First-principles data

When KInSn2Se6 (space group P1, No. 1) is calculated with hybrid DFT (HSE06), the calculated E_gap is 2.14 eV.

We ran AFQMC on cohesion (against r2SCAN) on Ca3SbN (space group Pm-3m, No. 221) and found that its change in cohesive energy on going from DFT to auxiliary-field QMC is -0.21 eV/atom.

We ran DFT (r2SCAN) on Ac2Cu2O5 (space group Pbam, No. 55) and found that its calculated density is 9.20 g/cm³, its formation energy with respect to competing phases is -16 meV atom⁻¹ and its energy of cohesion is 5.60 eV/atom.

We ran r2SCAN+rVV10 on K2AgVSe4 (space group Fddd, No. 70) and found that its calculated density is 4.01 g/cm³, its formation energy with respect to competing phases is 38 meV atom⁻¹ and its energy of cohesion is 3.55 eV/atom.

We ran DFT (r2SCAN) on Li2MgTiO4 (space group P4_122, No. 91) and found that its average volume per atom is 8.9 Å³/atom.

We ran DFT (r2SCAN) on Th2Ta3O11 (space group Cm, No. 8) and found that its occupied O p-band center is -6.42 eV.

We ran DFT (r2SCAN) on BaCrIr5P2 (space group P4/mmm, No. 123) and found that its calculated E_gap is 0.00 eV.

We ran HSE06+D3 on Tl2LuYO4 (space group P3m1, No. 156) and found that its average volume per atom is 16.3 Å³/atom.

We ran DFT (r2SCAN) on Sc9Ir4Ge (space group P6_3/mmc, No. 194) and found that its ΔEf is -0.77 eV/atom.

We ran hybrid DFT (HSE06) on TlCuAu2S2 (space group P-31m, No. 162) and found that its average volume per atom is 26.6 Å³/atom.

When Sc2TiNi2Si3 (space group Cmcm, No. 63) is calculated with DFT-PBE, the average volume per atom is 15.1 Å³/atom.

We ran hybrid DFT (HSE06) on Cs2Pb(SeO3)2 (space group R-3m, No. 166) and found that its average volume per atom is 21.1 Å³/atom.

We ran r2SCAN+rVV10 on FeSbTe (space group P2_1/c, No. 14) and found that its average volume per atom is 20.1 Å³/atom.

When MnO2 (space group Fd-3m, No. 227) is calculated with DFT (r2SCAN), the net magnetic moment μ is 0.00 μB/atom.

When FeAl3O6 (space group Pc, No. 7) is calculated with r2SCAN+U, the net magnetic moment μ is 0.00 μB/atom.

When Cu3Te2 (space group R-3m, No. 166) is calculated with rev-vdW-DF2, the ΔEf is -0.02 eV/atom.